Calculated properties

[r2SCAN with HSE06 band edges] Al3Os on amorphous SiO2 (remark: a learned potential made the glass; doubtful): p-type Schottky barrier height = 5.264 eV
[r2SCAN+rVV10 with HSE06 band edges] single-layer bismuth oxychloride in contact with cobalt(0001) (remark: this method failed a lab check: a barrier's change between two contacts, against spectra): p-type Schottky barrier height = 3.823 eV